| compound | space group | method | formation energy [eV/atom] |
|---|---|---|---|
| GeSi8C9 | Imm2 | DFT-r2SCAN | -0.22 |